Simulation summary

* clean surface of Al₂O₃ in the amorphous phase, surface Al atom (bonded to 4 O, and to Cl of the adsorbate; 1.0 Å below the adsorbate-free surface's top heavy atom) beside reacted SiCl4 (split into Cl2Si (on O) and 2 × Cl (on Al)), θ = 0.90 nm⁻²: r2SCAN+rVV10 (remark: one small patch, and a learned potential made the glass; other products may be lower) shortest bond length Al-O 1.80 Å, longest bond length Al-O 1.90 Å, bond length Al-Cl (to the adsorbate) 2.20 Å